crystal  theory  remark  height of Ga relative to the top atomic plane of the clean surface [Å]  distance of Ga from the ideal lattice position [Å]  Ga–Al NN distance [Å]  Ga–Ni NN distance [Å]  net Bader charge of Ga [e]  maximum host-atom displacement [Å]
NiAl(100) slab with one Ga atom substituted at the Ni site 1.4 Å below its Al-terminated surface  rev-vdW-DF2  run without spin, though it may be magnetic; metastable, as the impurity lies over 1 eV lower away from the site  -1.27  0.09  2.61  2.61  -0.95  0.31